According to rSCAN, In3GaSe4 (Pm-3m) has a density of states within about 0.4 eV of the Fermi energy of 0.377 states/eV per atom. At the r²SCAN level, a neutral Ag vacancy in AgCu9 (Cmmm) (50-atom cell) shows a density of states within about 0.4 eV of the Fermi energy of 0.276 states/eV per atom. According to PBEsol, Ta replacing Ti (TaTi) in L12 TiPd₃ (No. 221) (1 in 8) (remark: doubtful) has a density of states within about 0.4 eV of the Fermi energy of 1.070 states/eV per atom. According to r²SCAN, Fe replacing Ir (Fe_{Ir}) in V₆IrNi (No. 200) (1 in 4) has a density of states within about 0.4 eV of the Fermi energy of 0.942 states/eV per atom. According to AM05, awaruite (Ni₃Fe) has a density of states within about 0.4 eV of the Fermi energy of 0.899 states/eV per atom, a near-EF spin polarization of -60.92 % and a largest atomic spin magnetic moment of 2.834 μB. Experimentally, Ni3Fe (Pm-3m) has an ordered moment of 3 μB (for Fe, ordered alloy, approximate value, neutron scattering). At the PBEsol level, La replacing Ba (LaBa) (site 2 of 2) in Ba₆NO₃F₂ (No. 12) (1 in 18) shows a density of states within about 0.4 eV of the Fermi energy of 0.227 states/eV per atom. According to PBEsol, a neutral B interstitial (Bᵢ) in ScGe₃ (No. 63) (32-atom cell) has a density of states within about 0.4 eV of the Fermi energy of 0.291 states/eV per atom. According to HSE03, a neutral Ni-on-Mo antisite in MoNiB2 (Pnma) (32-atom cell) has a density of states within about 0.4 eV of the Fermi energy of 0.256 states/eV per atom. At the vdW-DF level, MoAl12 (Im-3) shows a density of states within about 0.4 eV of the Fermi energy of 0.356 states/eV per atom. According to HISS, B substituting for C (site 2 of 4) in Hf5Ti2C7 (P-1) (1 in 14) has a density of states within about 0.4 eV of the Fermi energy of 0.120 states/eV per atom. According to HSEsol, a neutral P vacancy in CaPtP (P-3m1) (54-atom cell) has a density of states within about 0.4 eV of the Fermi energy of 0.436 states/eV per atom. According to HSE06, a neutral Ge vacancy defect (VGe) in Ba₄Ga₃Ge (No. 25) (32-atom cell) has a density of states within about 0.4 eV of the Fermi energy of 0.735 states/eV per atom.